DFT results

formula; system; method; remark; quadrupole coupling C_Q of ⁷¹Ga [MHz]
amorphous InGaZnO4 of low density (4.75 g/cm³); Ga atom (bonded to 4 O at 1.81 to 1.95 Å) (the higher in coupling of 2 such), defect-free, quenched sample 4; HSE06 on r²SCAN geometries; "such values missed their lab check; a learned potential made the glass"; 25.1